At the MACE-MPA-0 (machine-learned potential) level, AuBe5-type UNi₅ (+3% isotropic strain within the (001) plane) (remark: without LO-TO splitting) shows a highest phonon wavenumber at q = 0 (without LO–TO splitting) of 321 cm-1.

At the GGA-PBEsol level, K₂UO₄ [I4/mmm] (+3% isotropic strain within the (100) plane) (remark: without LO-TO splitting) shows a highest phonon wavenumber at q = 0 (without LO–TO splitting) of 672 cm-1.

According to SevenNet-l3i5+D3(BJ) (machine-learned potential), Cu₂N₂C₂SO [Pm] (remark: doubtful: it relaxed to a cell whose proportions differ from the given one's by over 8%; without LO-TO splitting) has a highest phonon wavenumber at q = 0 (without LO–TO splitting) of 2191 cm-1.

According to PET-OMat-S (machine-learned potential), B₄N₂PAs [Cm] (remark: without LO-TO splitting) has a highest phonon wavenumber at q = 0 (without LO–TO splitting) of 1183 cm-1.